Task: estimate the r²SCAN on r²SCAN+rVV10 geometries result for a C atom (bonded to 3 H and C) of intact adsorbed acetic acid on clean Ge(100)-p(2×2) surface with asymmetric dimers (surface concentration Γ = 0.78 nm⁻²) (remark: less sure, as electrons probably drifted into a level that the hole pulls down).
Answer: Bader charge of C (with the core hole, counting its charge) -1.09 e and adsorbate's gain of Bader electrons with the core hole (which overstates the charge transfer) 0.24

Q: What does harmonic transition-state theory on RPBE//rev-vdW-DF2 give for RuO(C2H5)F3(a) → RuOF3(a) + C2H5(a) on the ruthenium (0001) surface (remark: further bonds break past the saddle)?
A: The log10 of the forward rate constant in s⁻¹ (200 °C) is 5.9, the log10 of the forward rate constant in s⁻¹ (300 °C) is 7.2, the log10 of the forward rate constant in s⁻¹ (400 °C) is 8.1 and the log10 of the backward rate constant in s⁻¹ (300 °C, per site at unit coverages) is 4.0.

Q: What does LAK on r²SCAN geometries give for an O atom (bonded to 2 In, 1 Ga and 1 Zn; 3.43 Å from the defect) at interstitial H (charge +1; as a hydroxyl; nearest metals Zn at 2.3 Å, In at 2.6 Å, In at 2.7 Å, In at 2.7 Å and Zn at 3.0 Å) in amorphous In-Ga-Zn oxide (In:Ga:Zn = 5:1:3) (remark: such values missed their lab check; a learned potential made the glass)?
A: The quadrupole coupling C_Q of ¹⁷O is -1.70 MHz.

Q: What does ωB97M-V//PBE0-D3(BJ) give for the gas-phase reaction CH2C(NH2)NH2 → CHCNH2 + NH3 (remark: not checked against measurements)?
A: The reaction enthalpy at 298 K is 164.2 kJ/mol.

Task: estimate the r²SCAN result for an In atom (bonded to 5 O; 3.16 Å from the defect) at interstitial H (charge -1; as a hydroxyl; nearest metals Ga at 2.3 Å, Zn at 2.5 Å, Ga at 2.6 Å, In at 2.8 Å and In at 2.8 Å) in amorphous In-Ga-Zn oxide (In:Ga:Zn = 3:2:1) (remark: such values missed their lab check, which had only other elements; a learned potential made the glass; metals trap two of the electrons, and in HSE06 such forms are almost never as stable as charge +1; includes a lasting rearrangement of the glass).
Answer: quadrupole coupling C_Q of ¹¹⁵In -104 MHz and field-gradient asymmetry η 0.88

Q: What does PBE0-D3(BJ)/SMD//B3LYP-D4 with 12 explicit outer waters give for the binding of the NO3⁻ anion to [Fe(NO3)(H2O)5]²⁺ yielding [Fe(NO3)2(H2O)4]⁺ + H2O in water (ligand, in any protonation state: nitrate) (remark: the same calculation in ωB97M-V/SMD missed its lab check; the method's mean absolute error on like measurements is 2.2 log units)?
A: The log10 of the binding constant at 25 °C is -1.9.

Task: estimate the PBEsol on rescaled r²SCAN geometries result for O migration by the interstitial mechanism in NbAl3 [I4/mmm] (remark: not checked against measurements).
Answer: migration barrier for diffusion in three dimensions (without zero-point energy) 1.24 eV and migration barrier for diffusion in three dimensions (with zero-point energy from r2SCAN) 1.25 eV

Task: estimate the CCSD(T)//ωB97X-D3(BJ) result for the gas-phase dissociative ionization e⁻ + GaO → Ga + O⁺ + 2 e⁻ (remark: not checked against measurements).
Answer: thermochemical threshold energy at 0 K 17.64 eV